Simulation summary

PBE0-D3(BJ)/SMD//B3LYP-D4 with 12 explicit outer waters predicts that the aqueous equilibrium [CrF3(H2O)3] + F⁻ ⇌ [CrF4(H2O)2]⁻ + H2O (remark: the same calculation in ωB97M-V/SMD missed its lab check; the method's mean absolute error on like measurements is 2.2 log units) has a log10 K_assoc at T = 25 °C of 1.3.
LC-ωPBE-D3(BJ)/SMD//B3LYP-D4 with no outer waters predicts that the formation of [Al(H2P2O7)(H2O)5]⁺ and H2O from [Al(H2O)6]³⁺ and H2P2O7²⁻ in aqueous solution (ligand, in any protonation state: pyrophosphate) (remark: the same calculation in ωB97M-V/SMD missed its lab check; the method's mean absolute error on like measurements is 8.8 log units) has a log10 K_assoc at T = 25 °C of 18.5.
ωB97M-V/SMD//B3LYP-D4 with 12 explicit outer waters gives [Sr(H2O)9]²⁺ + C4H4O6²⁻ = [Sr(C4H4O6)(H2O)6] + 3 H2O (aqueous) (ligand, in any protonation state: L-tartrate) (remark: this method missed its lab check; the method's mean absolute error on like measurements is 1.8 log units) a log10 K_assoc at T = 25 °C of -0.9 and a standard molar Gibbs energy of reaction at 25 °C of 5.0 kJ mol⁻¹.
ωB97M-V/SMD//B3LYP-D4 with no outer waters predicts that the stepwise complex formation equilibrium [ScF3(H2O)3] + F⁻ ⇌ [ScF4(H2O)2]⁻ + H2O in aqueous medium (remark: this method missed its lab check; the method's mean absolute error on like measurements is 8.1 log units) has a log10 K_assoc at T = 25 °C of 14.7 and a standard molar Gibbs energy of reaction at 25 °C of -84.1 kJ mol⁻¹.
r2SCAN-D4/SMD//B3LYP-D4 with no outer waters gives the conversion of aqueous [Co(H2O)6]²⁺ to [Co(H2NSO3)(H2O)5]⁺ by uptake of H2NSO3⁻ and loss of H2O (ligand, in any protonation state: sulfamate) (remark: the same calculation in ωB97M-V/SMD missed its lab check; the method's mean absolute error on like measurements is 8.8 log units) a log10 K_assoc at T = 25 °C of 3.5.
r2SCAN-D4/SMD//B3LYP-D4 with 12 explicit outer waters gives the stepwise complex formation equilibrium [MnF3(H2O)3] + F⁻ ⇌ [MnF4(H2O)2]⁻ + H2O in aqueous medium (remark: the same calculation in ωB97M-V/SMD missed its lab check; the method's mean absolute error on like measurements is 1.9 log units) a log10 K_assoc at T = 25 °C of 2.3.
ωB97M-V/SMD//B3LYP-D4 with no outer waters gives the aqueous equilibrium [Hg(H2O)6]²⁺ + C3H2O4²⁻ ⇌ [Hg(C3H3O4)(OH)(H2O)2] + 3 H2O (ligand, in any protonation state: malonate) (remark: this method missed its lab check; the method's mean absolute error on like measurements is 8.1 log units) a log10 K_assoc at T = 25 °C of 16.5 and a standard molar Gibbs energy of reaction at 25 °C of -94.4 kJ mol⁻¹.
r2SCAN-D4/SMD//B3LYP-D4 with no outer waters gives the aqueous equilibrium [Ce(H2O)8]³⁺ + Cl⁻ ⇌ [CeCl(H2O)7]²⁺ + H2O (remark: the same calculation in ωB97M-V/SMD missed its lab check; the method's mean absolute error on like measurements is 8.8 log units; Ce's f orbital was held fixed, which can move it by several kJ/mol) a log10 K_assoc at T = 25 °C of 6.7.
ωB97M-V/SMD//B3LYP-D4 with 12 explicit outer waters gives the conversion of aqueous [Mn(H2O)6]²⁺ to [Mn(C3H4N2)(OH)(H2O)4]⁺ by uptake of C3H3N2⁻ and loss of H2O (ligand, in any protonation state: imidazole) (remark: this method missed its lab check; the method's mean absolute error on like measurements is 1.8 log units) a log10 K_assoc at T = 25 °C of 9.9 and a standard molar Gibbs energy of reaction at 25 °C of -56.3 kJ mol⁻¹.
r2SCAN-D4/SMD//B3LYP-D4 with no outer waters gives the aqueous equilibrium [Cr(H2O)6]³⁺ + C2O4²⁻ ⇌ [Cr(C2O4)(H2O)4]⁺ + 2 H2O (ligand, in any protonation state: oxalate) (remark: the same calculation in ωB97M-V/SMD missed its lab check; the method's mean absolute error on like measurements is 8.8 log units) a log10 K_assoc at T = 25 °C of 27.5.
r2SCAN-D4/SMD//B3LYP-D4 with no outer waters predicts that the conversion of aqueous [Pd(H2O)4]²⁺ to [Pd(NO3)(H2O)3]⁺ by uptake of NO3⁻ and loss of H2O (ligand, in any protonation state: nitrate) (remark: the same calculation in ωB97M-V/SMD missed its lab check; the method's mean absolute error on like measurements is 8.8 log units) has a log10 K_assoc at T = 25 °C of 7.4.
LC-ωPBE-D3(BJ)/SMD//B3LYP-D4 with no outer waters predicts that the reaction [Cr(H2O)6]³⁺ + C3H2O4²⁻ ⇌ [Cr(C3H2O4)(H2O)4]⁺ + 2 H2O in aqueous solution (ligand, in any protonation state: malonate) (remark: the same calculation in ωB97M-V/SMD missed its lab check; the method's mean absolute error on like measurements is 8.8 log units) has a log10 K_assoc at T = 25 °C of 28.0.